transition state of the gas-phase oxidative addition Rh(MeCp) + PH3 → RhH(MeCp)(PH2), triplet-state reaction, step 2 out of 2
functional: ωB97X-D3(BJ)
unsigned imaginary frequency ν_i: 167 1/cm
Hirshfeld charge of the first reactant fragment: 0.10 e
excess of spin-up over spin-down electrons on the first reactant's atoms: 1.50

amorphous multicomponent oxide with In, Ga and Zn cations in a mole ratio of 5:1:3, hydroxyl's O at an O vacancy holding two H (charge +2)
functional: LAK on r²SCAN geometries
remark: such values missed their lab check; a learned potential made the glass; some sites include a lasting rearrangement of the glass
average magnitude of C_Q = e²qQ/h for ¹⁷O across 6 sites: 4.99 MHz
minimum magnitude of the ¹⁷O quadrupolar coupling constant C_Q over 6 sites: 3.53 MHz
max abs(C_Q) of ¹⁷O over 6 sites: 6.24 MHz
1σ spread in the magnitude of C_Q(¹⁷O) across 6 sites: 0.91 MHz
mean magnitude of the nuclear quadrupole coupling constant C_Q of ¹⁷O over the 3 sites bonded to 3 In: 4.85 MHz
¹⁷O C_Q magnitude (mean of the 3 sites with 1 In and 2 Zn neighbors): 5.13 MHz

water attack on the Si-O bond of the PSG model cluster SiF₃-OPO(OH)₂, aided by H₃PO₄, in aqueous solution, cleaving that bond, 3 added explicit waters, c(etchant) = 1 mol/L, along the associative path
functional: B3LYP-D4/C-PCM
remark: this method missed its lab check
increase in Gibbs energy at 25 °C across the pair of points setting the barrier in ωB97M-V: 27.5 kJ mol⁻¹

HfO2, recoiling O atom, monoclinic baddeleyite structure, axes a < b < c, β = 99°, bonded to 3 Hf, 192-atom cell at 0 K, kicked about 3° off [001], 69° from pointing at a bonded neighbour, on a line that passes 1.0 Å from the O atom 2.6 Å ahead
functional: r²SCAN molecular dynamics
remark: not checked against measurements
excess energy of the relaxed damaged cell over the undamaged cell following a recoil of 24.8 eV: 5.08 eV

second intermediate in the aqueous cleavage of the Ge-O bond of Ge(OH)3-OSiH3 (a cluster model of SiGe's oxide) by water, 2 further explicit waters, in pure water, associative path; at this point: adduct
functional: B3LYP-D4/C-PCM
Ge–O distance to the leaving group: 1.883 Å

amorphous multicomponent oxide with In, Ga and Zn cations in a mole ratio of 2:3:1, In atom (bonded to 6 O; 3.47 Å from the defect) at an O vacancy (charge +2; the missing O was bonded to 2 In and 2 Ga; nearest metals Ga at 2.1 Å, In at 2.3 Å, Ga at 2.4 Å, In at 2.7 Å and Ga at 3.3 Å)
functional: LAK on r²SCAN geometries
remark: such values missed their lab check, which had only other elements; a learned potential made the glass
¹¹⁵In nuclear quadrupole coupling constant (C_Q): -232 MHz

SiHBr₃ on ZrSi₂(021) (axes c < a < b), Si termination
functional: detailed balance with unit sticking on rev-vdW-DF2
remark: this method missed its lab check on binding energies
log10(k_des/s⁻¹) at 200 °C: 11.9
log10(k_des/s⁻¹) at 300 °C: 12.7
log10(k_des/s⁻¹) at 400 °C: 13.2

clean Ru(0001) surface, Cl atom (bonded to Si, and to Ru of the surface; one of 2 alike) of intact adsorbed SiMeCl3, adsorption density 0.99 nm⁻²
functional: RPBE ΔSCF on r²SCAN+rVV10 geometries
remark: its lab check passed, but had no case like this; at best metastable, as a reacted form is lower
binding energy of the Cl 2p3/2 photoemission line (zero at the Fermi level, calibrated using one measured line): 200.33 eV

Ga-doped polar orthorhombic ZrO₂ (Pca2₁) with Ga on 6.25% of cation sites and charge-compensating vacancies on 1.56% of O sites, (001) film with ε_xx = ε_yy = -3% in the film plane, one Zr₃₀Ga₂O₆₃ SQS supercell, all polar units switched together via the tetragonal phase
functional: DFT-PBEsol
remark: not checked against measurements
energy barrier for polarization reversal: 52.0 meV per formula unit
energy of the polarization-reversed state with respect to the starting state, for a fixed dopant arrangement: 37.9 meV per formula unit
c-axis spontaneous polarization, half the polarization change on switching: 54.8 μC/cm²

4H-SiC (P6₃mc), Cd atom occupying a Si lattice site (CdSi), 4H structure, defect on Si_h with net charge +1 and 3 unpaired electrons
functional: DFT-r2SCAN
Cd off-centering distance d_off: 0.00 Å

dissociation of adsorbed BH₃ into BH₂* and H* on Rh(111) bearing 1.3 hexafluoroacetylacetonate per nm², 1.57 nm² cell, hfac: hexafluoroacetylacetonate
functional: RPBE//rev-vdW-DF2
remark: any barrier to entering the layer is left out
transition-state energy referenced to the vapor-phase reactant: -1.93 eV

H interstitial near the interfaces of Hf₀.₅Zr₀.₅O₂ on SiO₂ on Si(001), 2.3 Å into amorphous Hf₀.₅Zr₀.₅O₂ from interface 2, the first SiO₂/Hf₀.₅Zr₀.₅O₂ interface, bonded to 1 O at charge +1 and to 2 Hf at charge -1
functional: HISS
remark: one site in one model; a metastable level in HSE06; includes a wider rearrangement of the stack; the H stays a proton, with its electrons on the stack's own atoms; the same calculation in HSE06 missed its lab check
(0/-1) charge transition level above the Si VBM: 0.32 eV

Mo(PF₃)₆* → Mo(PF₃)₅* + PF₃* on Mo(110) precovered with 4.6 N atoms/nm², simulation cell of 1.75 nm² in the surface plane
functional: harmonic transition-state theory on optB88-vdW//rev-vdW-DF2
remark: the same calculation in rev-vdW-DF2 missed its lab check on clean surfaces' barriers; the layer rearranges into a higher form than its reference, and a lower one may exist; the search may have missed a lower arrangement of the layer; only an estimate, as no saddle converged
log₁₀ of the forward rate constant k_f (s⁻¹) at 200 °C: -8.2
log₁₀ of the forward rate constant k_f (s⁻¹) at 300 °C: -4.6
log₁₀ of the forward rate constant k_f (s⁻¹) at 400 °C: -2.0
base-10 logarithm of the reaction probability per incident gas molecule at 300 °C, if not blocked by the layer: -15.7

bulk CuCl2 (C2/m), etch reaction CuCl2(s) + 2 CF3COOH(g) → Cu(CF3COO)2(g) + 2 HCl(g)
functional: HSE06-D3(BJ)//r²SCAN+rVV10
remark: only r2SCAN+rVV10 has a lab check's verdict
overall reaction energy per atom removed: 2.36 eV

substitutional C on an Si site at the coincidence interface between tetragonal MoSi₂(110) and Ti(0001), solute on the most open Si site, interfacial coverage 1 atom / 0.71 nm², surface cells matched 4:9, rotation 0.1°, Ti strained 2.8% and 2.5%
functional: DFT-r2SCAN
remark: not checked against measurements; an idealized interface, with no sites tried inside the Ti; a lower structure may exist; a lower, rearranged form isn't counted; the solute relaxes over 1 Å off that site
E_seg relative to a substitutional site in bulk MoSi₂ (negative if bound): -1.70 eV

the reaction Ni(iPr-amd)2(g) + 6 SiH2I2(g) → NiSi2(s) + 2 CH3CH(CH3)NC(CH3)NC(CH3)CH3(g) + 4 SiHI3(g) + 5 H2(g), iPr-amd: N,N'-diisopropylacetamidinate
functional: optB88-vdW//rev-vdW-DF2
remark: this method missed its lab check, putting depositions too far uphill
electronic energy of reaction: -0.30 eV
reaction free energy at 200 °C with each gas at 1 bar: -3.12 eV
reaction free energy at 300 °C with each gas at 1 bar: -3.62 eV
reaction free energy at 400 °C with each gas at 1 bar: -4.12 eV

the product complex of the gas-phase abstraction W(CH3)6 + NH2 → W(CH2)(CH3)5 + NH3, doublet
functional: PBE0-D3(BJ)//ωB97X-D3(BJ)
remark: not checked against measurements
enthalpy minus the summed enthalpies of the isolated reactants, all at 298 K: -76.3 kJ mol⁻¹

product complex (PC) for the ligand exchange ZrHCl₃(g) + SiH₄(g) → ZrH₂Cl₂(g) + SiH₃Cl(g), 2S+1 = 1
functional: ωB97X-D3(BJ)
ΔS(298 K, 1 bar) relative to separated reactants: -127.2 J/(mol K)
Hirshfeld charge of the first reactant fragment: -0.03 e

HfO₂ layer on the (001) surface of silicon, Si dangling bond (backed by three Si) with added F (charge 0; 0.1 Å into the amorphous HfO2 from the interface; nearest its centre are F at 0.8 Å, Si at 0.8 Å and Si at 2.7 Å) in a stack
functional: PBEsol on HSE06 geometries
remark: atoms' shifts narrowly missed their lab check; one small model of the interface
initial-state shift in the 4f binding energy of one hafnium atom caused by the defect centered 3.7 Å away: 0.03 eV
initial-state shift in the 1s binding energy of one oxygen atom caused by the defect centered 3.7 Å away: -0.01 eV
initial-state shift in the 2p binding energy of one silicon atom caused by the defect centered 3.8 Å away: 0.04 eV
defect-induced initial-state Si 2p binding-energy shift averaged over 2 atoms 4.0 Å from the defect center: 0.03 eV
initial-state shift in the 2p binding energy of one silicon atom caused by the defect centered 4.1 Å away: 0.07 eV
initial-state shift in the 1s binding energy of one oxygen atom caused by the defect centered 4.1 Å away: -0.02 eV

substrate-free ZrO₂ film 6 cation layers thick, cut parallel to the (100) plane of the non-polar Pbcn crystal, 1 O removed from each face of the 29 Å² slab cell with 2 F added for each one, indexed using cell edges of 5.0, 5.6 and 5.2 Å
functional: HSE06 on r²SCAN+rVV10 geometries
remark: not checked against measurements
E_rel of the parent crystal (reference: bulk monoclinic P21/c): 112.1 meV per cation

[WO₂(H₂PO₄)₂(OH)(H₂O)]⁻ anion in water, distorted octahedral, singlet, ligand bound by 2 phosphoryl O, protonated at phosphoryl O ×4; ligand, in any protonation state: phosphate
functional: B3LYP-D4/C-PCM with no outer waters
r(O–H) for the most positive H: 0.973 Å
zero-point vibrational energy (ZPVE): 319.9 kJ mol⁻¹
W coordination number: 6

restructured C54 TiSi₂(001) with 11.5 F nm⁻² adsorbed on the initially bare surface, lateral cell area of 1.57 nm²
functional: RPBE//r²SCAN+rVV10
remark: a rebuilt layer, which a real surface needn't reach
electron work function: 4.83 eV
work function change upon surface modification: 0.53 eV

amorphous multicomponent oxide with In, Ga and Zn cations in a mole ratio of 3:2:1, Zn atom (bonded to 4 O at 1.93 to 2.05 Å), defect-free quenched configuration #7
functional: LAK on r²SCAN geometries
remark: such values missed their lab check; a learned potential made the glass
⁶⁷Zn quadrupolar coupling constant C_Q: 31.4 MHz

Si3 Ti5 (P6₃/mcm), vanadium atom occupying a Si lattice site
functional: optB86b-vdW on r²SCAN geometries
remark: not checked against measurements
defect formation energy of dissolved V, chemical potentials fixed by bulk V and bulk Si: 2.93 eV